First-principles data

triply charged cation [Ru(NH₃)₆]³⁺ in water, octahedral coordination, spin doublet; ωB97M-V/SMD//B3LYP-D4 with no outer waters; intrinsic atomic orbital charge on Ru: 1.24 e; mean intrinsic atomic orbital charge per ammonia ligand: 0.29 e; intrinsic atomic orbital charge on the most positive H: 0.350 e; spin population on Ru: 1.03
[RuF₂(OH)(H₂O)₃]⁰(aq), octahedral coordination, spin doublet; ωB97M-V/SMD//B3LYP-D4 with no outer waters; intrinsic atomic orbital charge on Ru: 1.41 e; mean intrinsic atomic orbital charge per F ligand: -0.71 e; mean intrinsic atomic orbital charge per water ligand: 0.18 e; intrinsic atomic orbital charge on the hydroxide ligand: -0.53 e; intrinsic atomic orbital charge on the most positive H: 0.439 e; spin population on Ru: 0.86
[Ru(C₂O₄)₂(H₂O)₂]- in aqueous media, octahedral, doublet, ligand bound by 4 carboxyl O; ligand, in any protonation state: oxalate; ωB97M-V/SMD//B3LYP-D4 with no outer waters; intrinsic atomic orbital charge on Ru: 1.36 e; mean intrinsic atomic orbital charge per oxalate ligand: -1.38 e; mean intrinsic atomic orbital charge per water ligand: 0.20 e; intrinsic atomic orbital charge on the most positive H: 0.447 e; spin population on Ru: 0.94
[Ru(SO₄)(H₂O)₅]⁰(aq), octahedral, singlet, ligand bound by 1 sulfuryl O; ligand, in any protonation state: sulfate; ωB97M-V/SMD//B3LYP-D4 with no outer waters (remark: a structure keeps a stray imaginary mode); intrinsic atomic orbital charge on Ru: 0.91 e; intrinsic atomic orbital charge on the SO4 ligand: -1.58 e; mean intrinsic atomic orbital charge per water ligand: 0.13 e; intrinsic atomic orbital charge on the most positive H: 0.434 e
aqueous [Ru(NH3)4(OH)(H2O)]⁺, octahedral, singlet; ωB97M-V/SMD//B3LYP-D4 with no outer waters; intrinsic atomic orbital charge on Ru: 0.75 e; mean intrinsic atomic orbital charge per ammonia ligand: 0.22 e; intrinsic atomic orbital charge on the hydroxide ligand: -0.67 e; intrinsic atomic orbital charge on the water ligand: 0.04 e; intrinsic atomic orbital charge on the most positive H: 0.416 e
aqueous [RuF(OH)5]²⁻, octahedral, triplet; ωB97M-V/SMD//B3LYP-D4 with no outer waters (remark: a species may have a lower form); intrinsic atomic orbital charge on Ru: 1.70 e; intrinsic atomic orbital charge on the F ligand: -0.70 e; mean intrinsic atomic orbital charge per hydroxide ligand: -0.60 e; intrinsic atomic orbital charge on the most positive H: 0.378 e; spin population on Ru: 1.67
[Ru(C₂H₄N₄)(OH)(H₂O)₄]²⁺(aq), octahedral, doublet, ligand bound by 1 ring N, protonated at ring N; ligand, in any protonation state: 3-amino-1,2,4-triazole; ωB97M-V/SMD//B3LYP-D4 with no outer waters; intrinsic atomic orbital charge on Ru: 1.30 e; intrinsic atomic orbital charge on the 3-amino-1,2,4-triazole ligand: 0.42 e; intrinsic atomic orbital charge on the hydroxide ligand: -0.46 e; mean intrinsic atomic orbital charge per water ligand: 0.19 e; intrinsic atomic orbital charge on the most positive H: 0.447 e; spin population on Ru: 0.83
aqueous [Ru(H2P2O7)(H2O)5]⁺, octahedral, doublet, ligand bound by 1 phosphoryl O, protonated at phosphoryl O ×2; ligand, in any protonation state: pyrophosphate; ωB97M-V/SMD//B3LYP-D4 with no outer waters; intrinsic atomic orbital charge on Ru: 1.42 e; intrinsic atomic orbital charge on the H2P2O7 ligand: -1.35 e; mean intrinsic atomic orbital charge per water ligand: 0.19 e; intrinsic atomic orbital charge on the most positive H: 0.452 e; spin population on Ru: 0.92
aqueous [Ru(SO4)(H2O)5]⁺, octahedral, doublet, ligand bound by 1 sulfuryl O; ligand, in any protonation state: sulfate; ωB97M-V/SMD//B3LYP-D4 with no outer waters; intrinsic atomic orbital charge on Ru: 1.40 e; intrinsic atomic orbital charge on the SO4 ligand: -1.41 e; mean intrinsic atomic orbital charge per water ligand: 0.20 e; intrinsic atomic orbital charge on the most positive H: 0.453 e; spin population on Ru: 0.91
[RuF₅(H₂O)]- in aqueous media, octahedral structure, 2S + 1 = 3; ωB97M-V/SMD//B3LYP-D4 with no outer waters; intrinsic atomic orbital charge on Ru: 1.91 e; mean intrinsic atomic orbital charge per F ligand: -0.62 e; intrinsic atomic orbital charge on the water ligand: 0.22 e; intrinsic atomic orbital charge on the most positive H: 0.452 e; spin population on Ru: 1.68
triply charged cation [Ru(NH₃)₅(H₂O)]³⁺ in water, octahedral coordination, spin doublet; ωB97M-V/SMD//B3LYP-D4 with no outer waters; intrinsic atomic orbital charge on Ru: 1.26 e; mean intrinsic atomic orbital charge per ammonia ligand: 0.30 e; intrinsic atomic orbital charge on the water ligand: 0.23 e; intrinsic atomic orbital charge on the most positive H: 0.453 e; spin population on Ru: 1.01
triply charged cation [Ru(C₂H₈N₂)(H₂O)₄]³⁺ in water, octahedral, doublet, ligand bound by 2 amine N; ligand, in any protonation state: ethylenediamine; ωB97M-V/SMD//B3LYP-D4 with no outer waters; intrinsic atomic orbital charge on Ru: 1.34 e; intrinsic atomic orbital charge on the ethylenediamine ligand: 0.74 e; mean intrinsic atomic orbital charge per water ligand: 0.23 e; intrinsic atomic orbital charge on the most positive H: 0.458 e; spin population on Ru: 0.96